Calculated properties

We ran HSE06 on orthorhombic BaAlGaSe$_{4}$ (space group Ama2) and found that its computed minimum vertical band gap is 3.513 eV. When triclinic Mg$_{3}$CdHg$_{2}$Se$_{2}$Te$_{4}$ (space group P1) is calculated with r2SCAN+D3(BJ), the volume is 31.5 A^3/atom. When rhombohedral Y$_{3}$N$_{2}$ (space group R-3m) is calculated with LDA, the lowest zone-center optical phonon frequency (negative if imaginary) is 94.84 cm-1. We ran DD-r2SCANH on monoclinic InGa$_{2}$AlAs$_{4}$ (space group Cm) (using the InGa$_{2}$AlP$_{4}$ cell parameters) and found that its computed energy gap is 1.91 eV.